First-principles data

Compound; Space group; Functional; Result
Mo₆VNb; Amm2, no. 38; DFT (r2SCAN); "real part of the dielectric constant at a wavelength of 633 nm -0.83; absorptive part ε_2 of the complex permittivity for 633 nm light 29"
Mo₁₃Nb₃; Pm3̄m, no. 221; DFT (r2SCAN); "elastic stiffness constant C11 468 GPa; elastic stiffness constant C12 151 GPa; elastic stiffness constant C44 92.3 GPa"
Al₄W₂Ca; I4/mmm, no. 139; DFT (r2SCAN); product of resistivity and electron mean free path along the least favourable axis 19.9 ×10⁻¹⁶ Ω m²
AuIrS₂O₈; C2/m, no. 12; r2SCAN shifted to the HSE06 gap; "direct absorption onset at α = 1 μm⁻¹ 3.56 eV; calculated absorption onset relative to the band gap 0.34 eV; direct absorption onset at α = 10 μm⁻¹ 4.15 eV; α_dir(589 nm) 0.00 per μm; ideal solar cell efficiency for a 0.5 μm thick absorber with direct absorption only 1.1 %"